DFT results

According to HISS, an As vacancy near the interface of Al2O3 on As-terminated GaAs(001) (6.5 Å into the GaAs from interface 1, the upper As-terminated (001) face of GaAs against Al2O3, at a site bonded to 4 Ga, Fermi level at the VBM of GaAs, against grey As) (remark: one site in one model; not converged with the cell's size; not checked against measurements) has a formation energy (charge -1) of 5.07 eV.
According to ωB97M-V//ωB97X-D3(BJ), the gas-phase dissociation Sc(NMe2)3⁻ → Sc(NMe2)2 + NMe2⁻ (remark: not checked against measurements) has a dissociation energy at 0 K of 3.47 eV.
At the HSE level, interstitial Ta diffusion in zircon-type ZrSiO<sub>4</sub> (path: the lowest for long-range travel along one line, charge +2) (remark: the supercell may bias an open shell's anisotropy; not checked against measurements) shows a lowest principal value of the saddle's elastic dipole less the ground state's orientation average (positive if it expands the crystal) of -9.5 eV, a middle principal value of the saddle's elastic dipole less the ground state's orientation average (positive if it expands the crystal) of 2.2 eV and a highest principal value of the saddle's elastic dipole less the ground state's orientation average (positive if it expands the crystal) of 7.9 eV.
At the r2SCAN+rVV10 level, the ligand transfer F* + HCOOH → HCOO* + HF, which hands HCOO to a top Sc atom (originally bonded to 5 F) on ScF<sub>3</sub>(100), fivefold site (cell area 1.62 nm²) (remark: not checked against measurements) shows an adsorption energy before reaction (negative if bound) of -1.82 eV, a reaction energy (from the separated reactants to the adsorbed products, before desorption) of -1.52 eV and a reaction energy (from the separated reactants to the separated products, in the surface's lowest form found) of -0.75 eV.
At the DD-PBE0 on HSE06 geometries level, C on O's site next to Sr on Zr's site in monoclinic ZrO2 in P21/c (charge -1, spin 1/2, on the O site with 3 Zr at a mean 2.09 Å, about C1 symmetry, nucleus: O with 3 Zr at 2.07 to 2.10 Å, 2.76 Å from the atom with the most spin) (remark: the sign means little, as η is near 1) shows a quadrupole coupling eQVzz/h of ¹⁷O of -0.88 MHz.
According to HISS, an N dangling bond (backed by three Ga) with Se in place of the N near the interface of SiO2 on the polar faces of Al0.25Ga0.75N (1.1 Å into the Al0.25Ga0.75N from interface 2, the N face, (000-1), of Al0.25Ga0.75N against SiO2) (remark: one site in one model; the defect moves or rebonds away from this site; the same calculation in HSE06 missed its lab check) has a transition level above valence band of Al0.25Ga0.75N (+2/0) of 1.65 eV.
At the r2SCAN on HSE06 geometries level, Mg on Si's site next to P on C's site in 4H-SiC in P63mc (4H polytype, charge +2, spin 3/2, on the quasi-cubic site of C and the quasi-cubic site of Si, about C3v symmetry) shows a net spin on all the C atoms of 2.52 electrons, a net spin on all the Mg atoms of 0.13 electrons, a net spin on all the P atoms of 0.20 electrons and a net spin on all the Si atoms of 0.14 electrons.
At the HSE06 on r2SCAN geometries level, an O atom (neighbours Ga at 1.87 Å (which has 4 O), Ga at 1.88 Å (5 O), Ga at 1.90 Å (3 O); 2.64 Å from the defect) at interstitial H (charge -1; as H on metal; nearest metals Ga at 1.5 Å, Ga at 3.0 Å, Ga at 3.0 Å, Ga at 3.2 Å and Ga at 3.3 Å) in amorphous In-Ga-O with In:Ga = 1:5 (remark: such values missed their lab check; a learned potential made the glass; usually not the lowest form at this charge) shows a quadrupole coupling C_Q of ¹⁷O of 5.78 MHz and a field-gradient asymmetry η of 0.30.
According to rev-vdW-DF2, the band of the torsion of OH bonded to Si (mixed with the motion of the slab's own bonds; skeletal bend at Si bonded to four O; one mode per cell) at the reacting site after the step O-H* + SiMe3(NEt2) → O-SiMe2(NEt2)* + CH4 on amorphous SiO<sub>2</sub> with a surface OH density of 4.1 nm⁻² (simulation cell of 1.5 nm²) (remark: such values missed their lab check in r2SCAN+rVV10; one small patch, and a learned potential made the glass; the product may have lower forms; less sure, as it couples to atoms that were held) has a harmonic wavenumber of 780 cm-1.
At the LDA level, antipolar orthorhombic (Pbca) Hf0.5Zr0.5O2 with Gd on 12.5% of the cation sites and compensating vacancies on 3.12% of the O sites (clamped to the polar phase's (111) plane at 0% biaxial strain, in its own lowest orientation, one quasi-random Hf14Zr14Gd4O62 cell) (remark: not checked against measurements) shows an energy relative to the polar Pca21 film of -1.4 meV per formula unit.
According to RPBE on rescaled r2SCAN geometries, interstitial Cl diffusion in hafnium in P6<sub>3</sub>/mmc, #194 (remark: not checked against measurements) has a migration barrier for diffusion in three dimensions (without zero-point energy) of 2.01 eV and a migration barrier for diffusion in three dimensions (with zero-point energy from r2SCAN) of 1.99 eV.
According to RPBE, cobalt aluminide in Pm-3m, #221 (uniaxial tension along [111] superimposed on a constant hydrostatic pressure of 8 GPa, other stress components relaxed, stress and strain relative to the hydrostatic state) has a true tensile stress (at 15% tensile strain) of 28.4 GPa, a true tensile stress (at 17.5% tensile strain) of 29.7 GPa, a true tensile stress (at 20% tensile strain) of 30.5 GPa, a true tensile stress (at 22.5% tensile strain) of 31.0 GPa, a true tensile stress (at 25% tensile strain) of 31.3 GPa and a true tensile stress (at 27.5% tensile strain) of 31.2 GPa.